2H-SiC, +1.5% shear deformation between [1-100] and [0001] by PET-OMAD-S (machine-learned potential) → energy relative to the unstrained cell 1.128 meV/atom, shear stress 2.327 GPa
tetragonal Ga<sub>2</sub>AgZr [P4/mmm, no. 123], biaxially strained by +3% in the (001) plane by PET-OMAD-S (machine-learned potential) → energy relative to the unstrained cell 10.55 meV/atom, mean in-plane stress, positive in tension 3.158 GPa
tellurobismuthite (Bi<sub>2</sub>Te<sub>3</sub>), +3% strain along [11-20], no Poisson relaxation by rVV10 → energy relative to the unstrained cell 6.453 meV/atom, uniaxial stress, positive in tension 1.849 GPa
Pt2Cu5Ni [I4/mmm], +2% biaxial strain in the (100) plane, other dimensions held by HSEsol → energy relative to the unstrained cell 12.44 meV/atom, mean in-plane stress, positive in tension 7.737 GPa
orthorhombic InAlRaTe<sub>4</sub> [I222, no. 23], uniaxial [100] strain of -1.2% by r²SCAN+rVV10 → energy relative to the unstrained cell 0.835 meV/atom, uniaxial stress, positive in tension -0.588 GPa
TaPd [P4/nmm], +1.6% uniaxial strain along [100], other dimensions held by SevenNet-0 (machine-learned potential) → energy relative to the unstrained cell 2.848 meV/atom, uniaxial stress, positive in tension 3.368 GPa
orthorhombic InSbSe<sub>3</sub> [Cmc2<sub>1</sub>, no. 36], uniaxial [100] strain of +3% by MACE-MPA-0+D3(BJ) (machine-learned potential) → energy relative to the unstrained cell 3.508 meV/atom, uniaxial stress, positive in tension 1.390 GPa
cubic GaZnRhIr [F-43m, no. 216], biaxially strained by +3% in the (110) plane by MACE-MPA-0 (machine-learned potential) → energy relative to the unstrained cell 22.22 meV/atom, mean in-plane stress, positive in tension 7.850 GPa